Hg1 Ti5 (space group Pmmn, No. 59) by r2SCAN (remark: the magnetic order is undecided) -> net magnetic moment μ 0.0 Bohr magnetons per atom
B8 Cr1 Fe1 (space group P2<sub>1</sub>/c, No. 14) by r2SCAN -> theoretical E<sub>gap</sub> 0.0 eV
Al1 In1 N4 Zn3 (space group P2<sub>1</sub>/c, No. 14) by r2SCAN -> theoretical E<sub>gap</sub> 0.8 eV
Mn2WO5 (space group P-1) by r2SCAN+U -> ΔE<sub>f</sub> -2.2 eV/atom
Hf1 Mn3 N5 Sr1 (space group Cmcm, No. 63) by r2SCAN -> magnetic energy difference ΔE = E<sub>other</sub> − E<sub>FM</sub> (lowest-energy other order) -169.9 meV per magnetic atom
Ba4 Mo2 O12 Tc1 (space group R-3m, No. 166) by r2SCAN+U -> bulk modulus 118 GPa
Ni3CoO4 (space group Cmmm), (021) surface by r2SCAN -> surface energy 1.1 J/m^2
O5 Pd2 Ti1 Tl1 (space group Cmmm, No. 65) by r2SCAN -> ΔE<sub>f</sub> -1.5 eV/atom
CsTlFe2O4 (space group P1) by r2SCAN+rVV10 -> ΔE<sub>f</sub> -1.6 eV/atom
Bi1 Sb2 Se5 (space group C2/m, No. 12) by r2SCAN+rVV10 -> ΔE<sub>f</sub> -0.2 eV/atom
Ni2 O6 Si1 Ti1 (space group Pm, No. 6) by r2SCAN+U -> ΔE<sub>f</sub> -2.4 eV/atom
B1 Ga1 S3(11-23) surface (space group R-3c, No. 167) by r2SCAN -> surface energy 0.1 J/m^2